Calculations on LuTi2Mn3 (space group P4/mmm) with r²SCAN (remark: doubtful) yield a formation energy of -0.10 eV per atom. Calculations on YCo2SiSb (space group I4mm) with WC yield a theoretical electronic band gap of 0.00 eV. With LDA, we obtain for BaInAu2Zn (space group I-4m2) a theoretical electronic band gap of 0.00 eV. Calculations on ScTiZr6Cu4 (space group I4mm) with GGA-PBEsol yield a formation energy of -0.13 eV per atom.